First-principles data

When interstitial O atom in the vicinity of the a-HfO2/a-In2O3 interface (in amorphous HfO2, 0.3 Å away from interface 2, relaxed coordination 1 × Hf + 2 × O in charge state +2 and 3 × Hf in charge state -2) is calculated with DFT-HSE06 (remark: one site in one model; one charge is only metastable; not converged with the cell's size; its depth differs with its charge; this method missed its lab check), the (0/-1) charge transition level above the VBM of amorphous In2O3 is 2.13 eV, the thermodynamic transition level (0/-1), energy below the conduction band minimum of amorphous In2O3 is -0.10 eV, the (0/-1) charge transition level above the VBM of amorphous HfO2 is 2.14 eV and the thermodynamic transition level (0/-1), energy below the conduction band minimum of amorphous HfO2 is 3.42 eV.